## antipolar Pbca phase of HfO2 with Sr substituted on 3.12% of the cation sites and 1.56% of the O sites vacant for charge compensation, coherent with the (001) plane of the polar phase at 0% biaxial strain, in its own most stable orientation, one SQS supercell (Hf31SrO63)
DFT-LDA results
remark: not checked against measurements
min(apc, bpc, cpc): 4.982 Å
length of the middle pseudocubic axis: 5.016 Å
max(apc, bpc, cpc): 5.193 Å